Simulation summary

Within RPBE ΔSCF on r2SCAN+rVV10 geometries, an O atom (bonded to H and C, and to Ta of the surface) of intact adsorbed CF3COOH on bare cubic TaN(100), distorted (coverage 0.65 per nm²) (remark: not checked against measurements; the thin slab distorts; the surface is metastable, as it has a lower form; the slab is probably too thin, so it may be 0.4 eV off) is found to have an O 1s BE shift (adsorbate-free surface WF added, ref. O bound to H and C in CF3COOH gas) of -4.77 eV.
An O atom (neighbours Ga at 1.81 Å (which has 4 O), Ga at 1.89 Å (5 O), Ga at 2.00 Å (4 O); 2.4 Å from the defect) at an O vacancy with one H 4.1 Å away (charge +1; as H on metal; the missing O was bonded to 3 Ga; the metals nearest to the vacant site are Ga at 2.2 Å, Ga at 2.6 Å, Ga at 2.9 Å, Ga at 3.1 Å and Ga at 3.1 Å) in a-In-Ga-O (cation ratio In:Ga = 1:5) was studied in HSE06 ΔSCF on r2SCAN geometries (remark: not checked against measurements; a learned potential made the glass; without the cell's charged background, about 0.2 eV higher per unit of positive charge), where its E_B(O 1s) − ⟨E_B(O 1s, defect-free film)⟩ equals -0.23 eV.
A hydroxyl's O at two interstitial H from a split H2 (charge 0) in a-In-Zn-O (cation ratio In:Zn = 2:1) was studied in HSE06 ΔSCF on r2SCAN geometries (remark: a learned potential made the glass), where its mean O 1s core-level binding-energy shift over 4 sites (relative to the O mean in the defect-free film) equals 1.65 eV, its shift in O 1s core-electron binding energy (ΔCEBE) from the O average of the film without defects, minimum of 4 sites equals 1.19 eV, its highest O 1s core-level shift among 4 sites, relative to the mean O 1s binding energy of the defect-free film equals 2.04 eV and its O 1s binding energy shift scatter (1σ, 4 sites) equals 0.35 eV.
An O atom (bonded to 3 Al at 1.76 to 2.04 Å; 2.1 Å from the defect's centre; 3.1 Å into the amorphous Al2O3 from the interface at the Ga face (0001) of Al0.25Ga0.75N) at an O vacancy (charge +2; 3.6 Å into the amorphous Al2O3 from the interface at the Ga face (0001) of Al0.25Ga0.75N) in a stack of Al2O3 layer on the (0001) surface of Al0.25Ga0.75N was studied in r2SCAN ΔSCF on HSE06 geometries (remark: atoms' shifts narrowly missed their lab check; one small model of the interface; the glass has partly ordered; includes a wider rearrangement of the stack), where its ΔBE(O 1s) vs. the interior mean of defect-free amorphous Al2O3 equals 0.44 eV.
Within HSE06 ΔSCF on HSE06+D3(BJ) geometries, an O atom (bonded to 3 Hf at 2.04 to 2.23 Å; 4.4 Å from the defect's centre; 6.6 Å into the amorphous HfO2 from the interface) at an O vacancy (charge +2; 5.2 Å into the amorphous HfO2 from the interface) in a stack of HfO2 (amorphous) on WS2 (monolayer) (remark: atoms' shifts narrowly missed their lab check; one small model of the interface; includes a wider rearrangement of the stack) is found to have a ΔBE(O 1s) vs. the interior mean of defect-free amorphous HfO2 of 0.34 eV.
An O atom (in C4H10AlO; bonded to C and Al, and to W of the surface) of the adsorbed product of the step AlMe2(OiPr) → AlMe(OiPr)* + Me* on bare (110)-oriented tungsten surface (adsorbed at an areal density of 0.88/nm²) was studied in PBEsol ΔSCF on r2SCAN+rVV10 geometries (remark: not checked against measurements; the product may have lower forms), where its core-level O 1s binding-energy shift (relative to O bonded to C and Al in gaseous AlMe2(OiPr), after adding the adsorbate-free surface's work function) equals -0.19 eV.
An O atom (bonded to 2 Hf at 2.00 to 2.06 Å and 1 Zn at 2.01 Å; 1.0 Å from the defect's centre; 0.9 Å into the amorphous HfO2 from the interface) at an O vacancy (charge +2; 0.1 Å into the amorphous HfO2 from the interface) in a stack of a-HfO2/a-In3GaZn2O8 stack was studied in PBEsol ΔSCF on HSE06 geometries (remark: atoms' shifts narrowly missed their lab check; one small model of the interface; includes a wider rearrangement of the stack; atoms move off their sites), where its ΔBE(O 1s) vs. the interior mean of defect-free amorphous HfO2 equals 0.81 eV, its initial-state (IS) core-level shift ΔE_IS of O 1s, with the mean binding energy inside the defect-free amorphous HfO2 taken as zero equals 0.84 eV and its total minus initial-state O 1s BE shift, both measured from the mean line inside the amorphous HfO2 with the defect absent equals -0.03 eV.
Within HSE06 ΔSCF, an O atom (bonded to 1 H at 0.98 Å, 1 Si at 1.66 Å and 1 Hf at 2.35 Å; bonded to the added H; 0.7 Å into the amorphous SiO2 from the interface) at interstitial H (charge +1; 0.9 Å into the amorphous SiO2 from the interface) in a stack of a-HfO2/a-SiO2 stack (remark: atoms' shifts narrowly missed their lab check; one small model of the interface; includes this model's interface dipole) is found to have a ΔBE(O 1s) vs. the interior mean of defect-free amorphous HfO2 of 3.12 eV.
An O atom (of a hydroxyl; neighbours Ga at 2.07 Å (which has 5 O), Ga at 2.23 Å (6 O), In at 2.26 Å (6 O); H at 0.984 Å; 0.98 Å from the defect) at interstitial H (charge -1; as a hydroxyl; nearest metals Ga at 2.5 Å, In at 2.7 Å, Ga at 2.7 Å, In at 2.9 Å and Ga at 3.1 Å) in amorphous phase of In-Ga-Zn-O with 3:1:1 cation stoichiometry was studied in HSE06 ΔSCF on r2SCAN geometries (remark: a learned potential made the glass; it may ionize in a larger cell; metals trap two of the electrons, and in HSE06 such forms are almost never as stable as charge +1; includes a lasting rearrangement of the glass; without the cell's charged background, about 0.2 eV higher per unit of positive charge), where its E_B(O 1s) − ⟨E_B(O 1s, defect-free film)⟩ equals 1.26 eV.
Within r2SCAN ΔSCF on HSE06 geometries, an O atom (bonded to 3 Hf at 2.02 to 2.25 Å; 2.3 Å from the defect's centre; 3.3 Å into the amorphous HfO2 from the SiO2/HfO2 interface nearest the channel's upper face) at an O vacancy (charge +2; 2.7 Å into the amorphous HfO2 from the SiO2/HfO2 interface nearest the channel's upper face) in a stack of HfO2-on-SiO2 dielectric stack on the (001) surface of silicon (remark: atoms' shifts narrowly missed their lab check; one small model of the interface; a final state kept from drawing electrons into an empty level; includes this model's interface dipole) is found to have an O 1s core-level shift relative to the mean binding energy inside the defect-free amorphous SiO2 on the channel's upper face of -0.87 eV.
Within r2SCAN ΔSCF on HSE06 geometries, an O atom (bonded to 1 Si at 1.62 Å, 1 Zr at 2.17 Å and 1 Hf at 2.45 Å; 2.9 Å from the defect's centre; 0.2 Å into the amorphous SiO2 from the interface) at an O vacancy with added Cl (charge +1; 0.6 Å into the orthorhombic Hf0.5Zr0.5O2 from the interface) in a stack of interface model of orthorhombic Hf0.5Zr0.5O2(100) on a-SiO2 (remark: atoms' shifts narrowly missed their lab check; one small model of the interface; the alloy is an ordered stand-in; includes this model's interface dipole) is found to have a ΔBE O 1s vs. the mean reference line in pristine orthorhombic Hf0.5Zr0.5O2 of 0.84 eV.
An O atom (in C6H15O3Si; bonded to C and Si, and to Hf of the surface) of reacted Si(OEt)4 (split into C6H15O3Si (on Hf and O) and C2H5O (on Hf)) on fluorinated (001)-oriented m-HfO2 slab with 7.6 bridge-bonded F atoms per nm² (adsorbed at an areal density of 0.95/nm²) was studied in HSE06 ΔSCF on r2SCAN+rVV10 geometries (remark: not checked against measurements; one of several forms of this termination; the surface is metastable, as it has a lower form; other products may be lower), where its O 1s core-level shift (CLS) referenced to O bonded to C and Si in gas-phase tetraethoxysilane equals 1.09 eV.